Computed values

trigonal BaMoO8P2 (space group P-3) / r2SCAN+U shifted to the HSE06 gap / computed E_onset − Eg 0.20 eV / direct optical absorption onset E_onset at 10 μm⁻¹ 3.53 eV / 589 nm absorption coefficient due to k-conserving transitions 0.00 per μm / ideal solar conversion efficiency of a 0.5 micron thick PV cell without phonon-assisted absorption 10.0 %